First-principles data

cadmium telluride, Ti at an interstitial site (Ti_i) by HSE06 (remark: further charges may be stable) -> PL FWHM (300 K, hole capture, initial charge +1) 0.25 eV
Gd3MnAlS7(12-30) slab (space group P63), outermost layer 2 S, subsurface S, from the bulk band edges by r²SCAN -> valence band maximum below the vacuum level 5.98 eV
L12 NbZn3(111) slab, outermost layer NbZn3, subsurface NbZn3 by r²SCAN -> surface energy 2.08 J m⁻²
A-site-ordered perovskite CaCu3Mn4O12(310) slab, outermost layer O, subsurface 2 Mn (out of Cu2Mn2) and O, from the bulk band edges by r²SCAN -> valence band maximum below the vacuum level 5.68 eV
SmTl3(111) slab (space group Pm-3m), outermost layer SmTl3, subsurface SmTl3 by r²SCAN -> direction-averaged surface stress (tensile positive) 1.5 N/m
Sr3LaP3(110) slab (space group P213), outermost layer P, subsurface SrLaP2 by r²SCAN+rVV10 -> surface energy 1.07 J m⁻²
NbNi3 (space group Pmmn), (001) surface, ending in 2 Ni over Ni by r²SCAN -> work function Φ 4.84 eV
Mg2TeS(101) slab (space group I-42d), outermost layer half a layer of Mg, subsurface Te by r²SCAN+rVV10 -> occupied surface-state level above the bulk VBM 0.12 eV, unoccupied surface-state position below the conduction band edge 0.31 eV, direction-averaged surface stress (tensile positive) 1.1 N/m
wurtzite AlN (space group P63mc), Ge on Al's site next to Zr on Al's site by r²SCAN -> binding energy ((Ge_Al-Zr_Al)⁺² from Ge_Al⁺¹ + Zr_Al⁺¹, positive if bound) -0.55 eV, binding energy ((Ge_Al-Zr_Al)⁰ from Ge_Al⁻¹ + Zr_Al⁺¹, positive if bound) 1.17 eV, binding energy ((Ge_Al-Zr_Al)⁻¹ from Ge_Al⁻¹ + Zr_Al⁰, positive if bound) 1.35 eV
Al2Si2O7 (space group C2/m), H at an interstitial site (H_i), in the growth that favours it most by r²SCAN with HSE06 band edges (remark: The perfect crystal gains by a distortion that a defect or a carrier set off in another calculation, so it is probably unstable at 0 K, and these numbers are for the undistorted form) -> E_form at the VBM (q = +1) -2.90 eV, E_form at the VBM (q = -1) 6.95 eV
BiSnBS4 (space group P21), Bi antisite on the Sn site (Bi_Sn) by r²SCAN+rVV10 with HSE06 band edges (remark: further charges may be stable) -> transition level (−1/+1) above E_v 1.54 eV, transition level (−1/+1) below E_c 0.51 eV
BaSrMg2(111) slab (space group Fm-3m), outermost layer Ba, subsurface Mg and, on the other side, outermost layer Mg, subsurface Sr by r²SCAN -> mean surface energy γ 0.53 J m⁻², azimuthally averaged mean surface stress (tensile > 0) 0.4 N/m
cadmium indium sulfide(110) slab (space group Fd-3m), outermost layer half a layer of S, subsurface half a layer of In, half a layer of S and CdInS2, from the bulk band edges by HSE06 -> valence band maximum below the vacuum level 7.22 eV
C14H20Br3IN2 (space group C2/c) by r²SCAN+rVV10 -> shortest H–N bond length 1.04 Å, shortest C–H bond length 1.08 Å, shortest C–N bond length 1.35 Å, shortest H–Br bond length 2.26 Å, shortest I–Br bond length 2.72 Å
NiO2 (space group P-3m1) by HSE06 -> calculated band gap energy E_g of the free-standing monolayer 3.24 eV
AlMo4S8 (space group F-43m), neutral Mo vacancy (V_Mo), Mo-rich by r²SCAN -> formation enthalpy 2.91 eV
YWN3 (space group C2/c), H at an interstitial site (H_i), in the growth that favours it most by r²SCAN with HSE06 band edges -> defect formation energy with E_F halfway between the VBM and CBM 0.43 eV
In2Ti2O7(010) slab (space group C2/m), outermost layer In, subsurface 2 O, from the bulk band edges by HSE06 -> valence band maximum below the vacuum level 8.03 eV
InGa7O12 (space group P-1), Mg incorporated on the Ga sublattice (Mg_Ga), site 2i at 0.28 0.04 0.04, in the growth that favours it most by r²SCAN with HSE06 band edges (remark: further charges may be stable) -> E_form at the VBM (q = +1) 2.24 eV, E_form at the VBM (q = 0) 1.74 eV, E_form at the VBM (q = -1) 3.08 eV
L12 CrPt3, dilute Sn solute by r²SCAN (remark: it replaces Cr; with a chemical potential of -1.19 eV for the replaced atom) -> ΔH_sol (elemental solute reference) -1.14 eV
magnesium thioaluminate (space group Pnma), F incorporated on the S sublattice (F_S), site 8d at 0.16 0.5 0.24 by r²SCAN with HSE06 band edges -> unpaired-spin count for q = +1 0.00, unpaired-spin count for q = 0 1, unpaired-spin count for q = -1 0.00
Sc4In2O (space group I4/mmm), (001) surface, ending in Sc over In by r²SCAN -> surface energy 0.77 J m⁻²
cinnabar-type mercuric selenide(10-12) slab, outermost layer Se, subsurface Hg, from the bulk band edges by r²SCAN+rVV10 -> electron affinity (EA) 4.66 eV
Te2SO7 (space group Pmn21), Cl incorporated on the O sublattice (Cl_O), site 2a at 0 0.71 0.67, in the growth that favours it most by r²SCAN+rVV10 with HSE06 band edges (remark: The perfect crystal gains by a distortion that a defect or a carrier set off in another calculation, so it is probably unstable at 0 K, and these numbers are for the undistorted form) -> E_form at the VBM (q = +1) -0.90 eV, E_form at the VBM (q = 0) 2.55 eV, E_form at the VBM (q = -1) 4.65 eV
Cu6MgO8(331) slab (space group Fm-3m), outermost layer O, subsurface 3 Cu by r²SCAN -> work function Φ 5.45 eV
BaAs2 (space group Pc), As vacancy (V_As), site 2a at 0.11 0.49 0.24 by HSE06 -> transition level (−1/+1) above E_v 0.55 eV, transition level (−1/+1) below E_c 0.27 eV
1H-CaAlSi(10-10) slab, outermost layer Al, subsurface Si and, on the other side, outermost layer Ca, subsurface Si by r²SCAN -> mean surface energy γ 1.22 J m⁻², azimuthally averaged mean surface stress (tensile > 0) 1.1 N/m
beta2-Na2ThF6(10-11) slab, outermost layer half a layer of F, subsurface F and NaF, from the bulk band edges by HSE06 -> electron affinity (EA) 1.84 eV
chalcopyrite zinc tin antimonide, Sb antisite on the Zn site (Sb_Zn) by r²SCAN+rVV10 with HSE06 band edges (remark: further charges may be stable) -> unpaired-spin count for q = +2 1, unpaired-spin count for q = +1 0.00
CaLaIr2Ga(101) slab (space group Imm2), outermost layer half a layer of Ga, subsurface La and, on the other side, outermost layer half a layer of Ga, subsurface Ca by r²SCAN -> mean surface energy γ 1.14 J m⁻², azimuthally averaged mean surface stress (tensile > 0) 2.2 N/m
alpha-aluminium oxide (space group R-3c), F-Ge pair (F_O–Ge_Al) by HSE06 (remark: some electrons of F_O–Ge_Al(-4) may be the host's own; shallow levels aren't counted) -> lowest charge at which the defect is stable -4 e
β-silicon nitride, Mg-Ti pair (Mg_Si–Ti_Si) by HSE06 -> acceptor level (−1/0) above E_v 1.07 eV, acceptor level (−1/0) below E_c 4.70 eV, double acceptor level (−2/−1) above E_v 1.33 eV, double acceptor level (−2/−1) below E_c 4.45 eV